First-principles data

[r2SCAN+rVV10] VTeF (space group R3̄m, rhombohedral): net magnetic moment μ = 0.0 μB/atom
[r2SCAN meta-GGA] CaPtOF₂ (space group Ama2, orthorhombic): net magnetic moment μ = 0.0 μB/atom